B2GP-PLYP-D3(BJ)//ωB97X-D3(BJ) predicts that the gas-phase dissociative ionization e⁻ + AsMe2(OiPr) → AsMe(OiPr) + CH3⁺ + 2 e⁻ (remark: not checked against measurements) has a minimum energy thermochemically required for the reaction at 0 K of 12.38 eV.

PBEsol ΔSCF on r²SCAN+rVV10 geometries predicts that a Cl atom (bonded to Ge, and to Ir of the surface; one of 3 alike) of intact adsorbed GeCl4 on clean Ir(111) (at a coverage of 0.98/nm²) (remark: its lab check passed, but had no case like this; partly dissociated, with a bond stretched by over 18%; at best metastable, as a reacted form is lower) has a Cl 2p3/2 core-level binding energy relative to E_F (calibrated against one experimental peak) of 197.93 eV.

optB88-vdW//rev-vdW-DF2 gives CHCHCH* → CHCHC* + H*, Al/Cu-terminated θ-CuAl2(101) (remark: the same calculation in rev-vdW-DF2 missed its lab check; the surface itself rearranges) a barrier height from the adsorbed reactant to the transition state of 1.34 eV.

RPBE//r²SCAN+rVV10 gives the reaction O-CrO2Cl* + H2O → O-CrO2(OH)* + HCl (co-reactant's ligand exchange; following O-H* + CrO2Cl2 → O-CrO2Cl* + HCl; the grafted Cr is bonded to one O of the surface) on α-cristobalite SiO2(101) with 4.9 Q3 silanols (single Si-OH) per nm² (surface supercell of 1.63 nm²) (remark: r2SCAN+rVV10 missed its lab check on barriers) a ΔE‡ (largest minimum-to-saddle-point energy rise) of 1.02 eV, a relative energy of the transition state (zero = separated reactants) of 0.68 eV, a reverse reaction barrier, largest minimum-to-saddle-point rise of 0.40 eV and an overall reaction barrier, maximum energy rise from any state to a subsequent state, including product desorption of 1.02 eV.

ωB97M-V/SMD//B3LYP-D4 predicts that the third intermediate in the aqueous cleavage of the Si-O bond of SiF3-OHf(OH)3 (a cluster model of a silicate of Hf) by HF (3 further explicit waters, etchant at 1 mol/L, associative path; at this point: adduct) has a Si-O WBO (bond to leaving group) of 0.49, an IAO partial charge of the central Si of 1.99 e and an IAO charge on the leaving O of -0.83 e.

rev-vdW-DF2 predicts that the reaction SiH2Cl2* → SiH2Cl* + Cl* on Ni/Si-terminated NiSi(111) precovered with 1.9 dmap per nm² (1.54 nm² cell, dmap: 1-dimethylamino-2-propoxide) (remark: not checked against measurements; an adsorbed state may be short-lived; only a state on top of the layer, and a chemisorbed one may have been missed; the layer has a lower arrangement that the search missed) has a reaction energy with each species adsorbed separately of -1.37 eV.

r²SCAN on HSE06 geometries gives Mg(Al)-Zn(Al) in wurtzite aluminium nitride (charge +1, spin 3/2, about C1 symmetry, nucleus: N with 3 Al at 1.88 to 1.92 Å and 1 Zn at 2.02 Å, 6.11 Å from the atom with the most spin) (remark: the ground state is unsure; in a test radical the isotropic part was over 25% off the all-electron value) an a_iso(¹⁴N) of 7.24 MHz and a ¹⁴N anisotropic hyperfine constant b (A∥ = a + 2b) of 5.67 MHz.

DFT (r2SCAN) gives an In atom (bonded to 6 O; 3.26 Å from the defect) at an O vacancy holding one H (charge -1; as H on metal; the missing O was bonded to 1 In, 1 Ga and 2 Zn; nearest metals Ga at 2.0 Å, Zn at 2.1 Å, Zn at 2.1 Å, In at 2.5 Å and Ga at 3.3 Å) in amorphous mixed oxide of indium, gallium and zinc in the atomic proportions 3:1:2 (remark: not checked against measurements; a learned potential made the glass; it may ionize in a larger cell; metals trap two of the electrons, and in HSE06 such forms are almost never as stable as charge +1; without the cell's charged background, about 0.2 eV higher per unit of positive charge; with the core hole its sign may differ) a ΔE_B(In 1s, initial state) with respect to the pristine-film In average of -0.38 eV and an In 1s binding energy shift without final-state effects, relative to the same atom in the absence of the defect of -0.24 eV.

hybrid DFT (HSE06) gives Au(Si)-Cr(i) in c-elemental silicon (spin-polarized, total moment 3 μB at charge state 0 and 4 μB at charge state -1) (remark: such values missed their lab check) a FWHM at 0 K of the luminescence from hole capture by a centre of charge -1 of 0.10 eV.

HSE06 on r²SCAN geometries predicts that an H atom (of a hydroxyl; nearest O at 0.967 and 2.25 Å; its O has Ga at 1.89 Å (which has 4 O), Ga at 2.10 Å (6 O)) at interstitial H (charge -1; as a hydroxyl; nearest metals Ga at 2.4 Å, Ga at 2.5 Å, Ga at 2.8 Å, Ga at 3.0 Å and Ga at 3.2 Å) in amorphous Ga-Zn oxide (Ga:Zn = 5:1) (remark: such values missed their lab check, which had only other elements; a learned potential made the glass; metals trap two of the electrons; includes a lasting rearrangement of the glass) has a nuclear quadrupole coupling constant C_Q of ²H of 0.296 MHz and an asymmetry parameter η of the electric field gradient tensor of 0.08.

DD-PBE0 on HSE06 geometries gives Zn(Zr) in monoclinic zirconium oxide [P2_1/c] (charge -1, spin 1/2, about C1 symmetry, nucleus: Zr with 7 O at 2.08 to 2.20 Å, 2.08 Å from the atom with the most spin) (remark: this charge is never the stable one; the isotropic part is numerically unsure by about 3 MHz; the isotropic part lacks core polarization) an isotropic hyperfine parameter a for zirconium-91 of 12.6 MHz.

LAK on r²SCAN geometries predicts that an In atom (neighbours O at 2.11, 2.12, 2.12, 2.22 and 2.25 Å; nearest metal Zn at 3.07 Å; 3.85 Å from the defect) at an O vacancy holding one H (charge 0; as H on metal; the missing O was bonded to 1 In and 3 Zn; nearest metals Zn at 1.7 Å, Zn at 2.0 Å, Zn at 2.2 Å, In at 2.7 Å and Zn at 3.2 Å) in amorphous oxide of In and Zn in the atomic ratio 1:5 (remark: a learned potential made the glass) has a site-projected s spin magnetisation (PAW sphere) of 0.002 electrons, a p-projected spin density integrated over the atomic PAW sphere of 0.003 electrons and a net spin of d character in the atom's projector augmented-wave sphere of 0.001 electrons.

DD-PBE0 on HSE06 geometries gives Mn on Si's site in Si2N2O [Cmc21] (charge -1, spin 2, about C1 symmetry, nucleus: Mn with 1 O at 1.81 Å and 3 N at 1.87 to 1.96 Å, part of the defect and with the most spin) a Voronoi atomic spin population ρ of 3.710 electrons.

PBEsol on r²SCAN+rVV10 geometries gives Ti substituting for Al at the 180° domain wall on (10-10) in wurtzite AlN (zigzag-type IDB*, defect charge state +1, defect coverage of one per 185 Å² of wall) (remark: not checked against measurements; uncorrected for its images' field, which can attract the wall) a binding energy between defect and domain wall, E_b > 0 for attraction of 0.072 eV and an absolute energy difference between the two domains of 0.000 eV.

rev-vdW-DF2 on r²SCAN+rVV10 geometries predicts that one Ne atom in a-InGaZnO4 (at one cell's bottleneck, in a ring of 2 Ga, 3 In, 1 Zn and 6 O atoms, centred 1.75 Å from the nearest atom of the undisturbed glass, closest contact Ne to O 2.27 Å) (remark: not checked against measurements; a learned potential made the glass; bonds of the glass change; a lower path may be missing) has a permeation energy barrier ΔE_perm (top of the easiest pathway through the glass, with the free gas as zero) of 2.79 eV and a migration energy E_m (deepest site to the peak of the lowest-barrier path across the glass) of 1.95 eV.

rev-vdW-DF2 predicts that the band of the bend of OH bonded to Hf (one mode per cell) at the reacting site before the step O-H* + MoOCl4 → O-MoOCl3* + HCl on hydroxylated monoclinic HfO2(-111) with terminal and bridging OH densities of 2.3 and 2.3 nm⁻² respectively (simulation cell of 1.3 nm²) (remark: such values missed their lab check in r2SCAN+rVV10; other bonds also changed, which the equation doesn't show) has a harmonic frequency ω of 682 cm⁻¹.